InGaZnO4 with an amorphous structure, O atom (bonded to 1 In, 2 Ga and 1 Zn; 2.85 Å from the defect) at an O vacancy holding two H (charge +2; as one H on metal and a hydroxyl; the missing O was bonded to 1 In, 1 Ga and 1 Zn; nearest metals Zn at 1.9 Å, Ga at 2.0 Å, In at 2.5 Å, Ga at 2.7 Å and Ga at 3.1 Å) / HSE06 on r2SCAN geometries (remark: such values missed their lab check; a learned potential made the glass) / ¹⁷O QCC (C_Q): 3.70 MHz